transition-state theory on r²SCAN+rVV10 run on a-SiO2 slab with 4.1 surface OH per nm², reaction O-H* + Ir(MeCp)(chd) → O-Ir(chd)* + MeCpH (Ir(MeCp)(chd) = (1,3-cyclohexadiene)(methylcyclopentadienyl)iridium) at a full inhibitor layer of (dimethylamino)trimethylsilane (bound by SiMe3(NMe2) + H* → SiC3H9* + C2H7N; 2.8 per nm²), less one molecule per cell,, surface cell area 1.45 nm², p = 10 Pa (remark: not checked against measurements; one patch of a glass that a learned potential made; the slab has a lower form; with estimated vibrations) finished: E_a(from adsorbed state, 250 °C) in the Arrhenius rate law = 1.85 eV, log₁₀ of the Arrhenius prefactor for the surface reaction starting from the adsorbed state, in s⁻¹, at 250 °C = 13.5, log10(k/s⁻¹) from the adsorbed state at 250 °C = -4.3, common logarithm of the rate coefficient for the reverse process (per second) at 250 °C = 8.4, log10 γ (γ = reaction probability per collision) at 250 °C = -16.8
transition-state theory on r²SCAN+rVV10 run on fluorine-functionalized amorphous HfO2 at a coverage of 6.7 F/nm², reaction [C2H6N]* + MoCl5 → Cl* + [C2H6N]MoCl4 at a full inhibitor layer of (dimethylamino)trimethylsilane (bound by SiMe3(NMe2) + F* → C2H6N* + SiC3H9F; 2.5 per nm²), surface cell area 1.19 nm², p = 10 Pa (remark: not checked against measurements; an unconfirmed saddle; in the adsorbed product the ligand only bridges to the surface; one patch of a glass that a learned potential made; other bonds change too; the slab has a lower form; with estimated vibrations) finished: common logarithm of the rate coefficient for the reverse process (per second) at 400 °C = 3.4